According to r2SCAN+D3(BJ), Cu₂VSeS₃ [Cm, no. 8] has a calculated bandgap of 0.00 eV.

At the HSE06+D3 level, C₅FeO₅ [C2/c, no. 15] shows a calculated bandgap of 4.90 eV.

According to PBEsol, Fe₈Co₃Pt₂Ni₃ [Amm2, no. 38] (+0.8% (100) biaxial strain) has a maximum first-shell bond length around cobalt of 2.586 angstrom and an out-of-plane strain normal to (100) of -0.663 %.

At the PBEsol level, ordered Cs₀.₅K₀.₅NaTe [I4̄m2, no. 119] shows a ΔEf of -0.99 eV per atom.